First-principles data

Calculations on LiMgCl2Br (P21/m) with GGA-PBEsol yield a volume of 22.0 Å³ per atom.
With r²SCAN+D3(BJ), we obtain for Y$_{6}$Zn$_{3}$SiGe$_{2}$ (C2/m) a volume of 21.8 Å³ per atom.
Calculations on the (110) NbRu$_{2}$Al surface (P4/mmm) (4.4 Å film) with GGA-PBEsol yield a density of states within about 0.2 eV of the Fermi level of 1.032 states/eV per atom.
Calculations on SrAgSbSe$_{3}$ (P2$_{1}$/m) with GGA-PBEsol yield a formation energy of -0.79 eV per atom.
With HSE06 hybrid DFT, we obtain for the (100) YAuO surface (P4/nmm) (9.5 Å film) an electron affinity of 3.37 eV.
Calculations on neutral antisite rhodium on the magnesium sublattice (RhMg) in MgMnRh$_{2}$ (P4/mmm) (32-atom cell) with GGA-PBEsol yield a density of states within about 0.4 eV of the Fermi level of 0.839 states/eV per atom, a net spin moment of the cell of 0.000 μB and a largest spin moment on one atom of 3.433 μB.
Calculations on the (11$\bar{2}$0) Mg$_{2}$Cd$_{3}$S$_{5}$ surface (R$\bar{3}$m) (7.5 Å film) with GGA-PBEsol yield an electron affinity of 4.46 eV.
With HSE06+D3(BJ), we obtain for a sheet of Nb3Te2 (I4/mmm) (1 layer) a density of states within about 0.2 eV of the Fermi level of 0.329 states/eV per atom.